Computed values

PbTi4P6O24 (R-3, no. 148), neutral vacancy on the titanium sublattice (V_Ti) (site 2 of 2), 35-atom supercell, referenced to the pure elements by MACE-MPA-0 (machine-learned potential) → formation energy 16.16 eV
NbW3Se8 (Pmm2, no. 25), neutral niobium antisite on the selenium site (Nb_Se) (site 2 of 4), 24-atom supercell, referenced to the pure elements by PBE+D3(BJ) → formation energy 3.15 eV
TiMoS3Se (P3m1, no. 156), neutral selenium antisite on the molybdenum site (Se_Mo), 24-atom supercell, referenced to the pure elements by PET-MAD-S 1.6 (machine-learned potential) (remark: doubtful: it includes the strain energy of another functional's geometry) → formation energy 5.82 eV
GeSi5 (I-4m2), neutral Ge vacancy, 30-atom cell, Si-rich by GGA-PBE → formation energy 3.44 eV
ordered Sn0.5Ge0.5O2 (Pnc2, no. 30), neutral vacancy on the oxygen sublattice (V_O) (next to 2 Ge and 1 Sn), 24-atom supercell, referenced to the pure elements by GGA-PBEsol → formation energy 4.13 eV
ordered Si0.5Ge0.4Sn0.1 (Imm2, no. 44), neutral vacancy on the silicon sublattice (V_Si) (site 4 of 5), 50-atom supercell, referenced to the pure elements by r²SCAN+rVV10 (remark: doubtful: it includes the strain energy of another functional's geometry) → formation energy 1.06 eV
In2AlN3 (P3m1), neutral Al vacancy, 24-atom cell, from the pure elements by r²SCAN → formation energy 7.92 eV
In3PAsSb (Cm, no. 8), neutral antimony antisite on the arsenic site (Sb_As), 36-atom supercell, referenced to the pure elements by WC (remark: doubtful: it includes the strain energy of another functional's geometry) → formation energy 0.45 eV
cochromite (CoCr2O4), neutral vacancy on the oxygen sublattice (V_O), 28-atom supercell, referenced to the pure elements by GGA-PBEsol → formation energy 5.02 eV
CsGaS2-mC16 (C2/c, no. 15), neutral vacancy on the cesium sublattice (V_Cs), 32-atom supercell, referenced to the pure elements by GGA-PBE → formation energy 3.65 eV
BaPbNb2O6 (P4/mmm, no. 123), neutral vacancy on the oxygen sublattice (V_O) (2-fold site), 40-atom supercell, referenced to the pure elements by MACE-MPA-0 (machine-learned potential) → formation energy 3.87 eV
InGaSSe (P-6m2, no. 187), neutral indium antisite on the gallium site (In_Ga), 32-atom supercell, referenced to the pure elements by SevenNet-l3i5+D3(BJ) (machine-learned potential) → formation energy 0.26 eV
NiMoP2 (P6_3/mmc, no. 194), neutral nickel antisite on the molybdenum site (Ni_Mo), 32-atom supercell, referenced to the pure elements by PET-OMat-S (machine-learned potential) → formation energy 1.75 eV
hcp Y (P6_3/mmc, no. 194), neutral yttrium interstitial (Y_i), 36-atom supercell, referenced to the pure elements by GGA-PBEsol → formation energy 2.54 eV
rutile SnO2 (P4_2/mnm, no. 136), neutral vacancy on the tin sublattice (V_Sn), O-rich chemical potentials, 24 atoms per supercell, biaxial ε_∥ = +3% in (001) by MACE-MPA-0 (machine-learned potential) → formation energy 6.25 eV
cubic Co3O4, neutral vacancy on the oxygen sublattice (V_O), 28-atom host supercell, O-rich regime by AM05 (remark: doubtful: it includes the strain energy of another functional's geometry) → formation energy 3.46 eV
VTiCN (R3m, no. 160), neutral vacancy on the nitrogen sublattice (v_N), 28-atom supercell, referenced to the pure elements by GGA-PBEsol → formation energy 1.85 eV
Ge2Si (C2/m, no. 12), neutral vacancy on the germanium sublattice (V_Ge) (site 3 of 4), 36-atom host supercell, Si-rich regime by GGA-PBEsol → formation energy 2.60 eV
HfPtSi (Pnma, no. 62), neutral platinum antisite on the silicon site (Pt_Si), 24-atom supercell, referenced to the pure elements by r²SCAN → formation energy 1.25 eV
ordered Sn0.5Si0.5C (P-4m2, no. 115), neutral vacancy on the silicon sublattice (V_Si), 32-atom supercell, referenced to the pure elements by MACE-MPA-0 (machine-learned potential) → formation energy 4.73 eV
zinc-blende CdTe (F-43m), neutral Te vacancy, 32-atom cell, Te-rich by r²SCAN (remark: doubtful) → formation energy 2.85 eV
CdBe4S3Se2 (Cm, no. 8), neutral oxygen interstitial defect (O_i), 30-atom supercell, referenced to the pure elements by DFT-LDA (remark: doubtful: it includes the strain energy of another functional's geometry) → formation energy -1.42 eV
CuO (P4_2/mmc, no. 131), neutral nitrogen interstitial defect (N_i), 32-atom host supercell, Cu-rich regime by GGA-PBE (remark: doubtful: it includes the strain energy of another functional's geometry) → formation energy 2.90 eV
Co2FeSi (Fm-3m), neutral Co vacancy, 32-atom cell, from the pure elements by GGA-PBEsol → formation energy 0.74 eV
ordered Hf0.75Ti0.25C (C2/m, no. 12), neutral hafnium antisite on the titanium site (Hf_Ti), 32-atom supercell, referenced to the pure elements by r²SCAN (remark: doubtful: it includes the strain energy of another functional's geometry) → formation energy -0.21 eV
Ta4CN (P-3m1, no. 164), neutral vacancy on the nitrogen sublattice (V_N), 24-atom supercell, referenced to the pure elements by r²SCAN (remark: doubtful: it includes the strain energy of another functional's geometry) → formation energy 3.24 eV
FeNiB2 (I-4m2, no. 119), neutral oxygen interstitial defect (O_i), 32-atom supercell, referenced to the pure elements by r²SCAN (remark: doubtful: it includes the strain energy of another functional's geometry) → formation energy 2.95 eV
θ-CuGa2 (P4/mmm, no. 123), neutral vacancy on the copper sublattice (V_Cu), 24-atom host supercell, Ga-rich regime by r²SCAN (remark: doubtful: it includes the strain energy of another functional's geometry) → formation energy 0.25 eV
ordered Ge2.5Si0.5N4 (R-3m, no. 166), neutral vacancy on the germanium sublattice (V_Ge) (4-fold site), 28-atom supercell, referenced to the pure elements by GGA-PBE (remark: doubtful: it includes the strain energy of another functional's geometry) → formation energy 7.84 eV
ordered GaP0.25As0.75 (I-42m, no. 121), neutral gallium antisite on the arsenic site (Ga_As) (site 1 of 2), 32-atom supercell, referenced to the pure elements by RPBE (remark: doubtful: it includes the strain energy of another functional's geometry) → formation energy 1.94 eV
Bi4Sb2Te5Se (P3m1, no. 156), neutral tellurium antisite on the bismuth site (Te_Bi) (site 3 of 4), 36-atom supercell, referenced to the pure elements by SevenNet-0+D3(BJ) (machine-learned potential) → formation energy 0.80 eV
SrAg2Si2 (I4/mmm), neutral Si interstitial, 25-atom cell, from the pure elements by GGA-PBEsol → formation energy 2.70 eV